Calculated properties

We ran r2SCAN on BeCd4STe4 in Imm2 and found that its volume is 30.2 Å³/atom.